Computed values

At the r²SCAN level, Sr₃InO [Pm3̄m] shows a V/N of 28 A^3/atom.